Compound; Space group; System; Functional; Work function [eV]
(0 0 1) Co₅Ir surface; C2/m; Ir termination above Co; DFT (r2SCAN); 4.90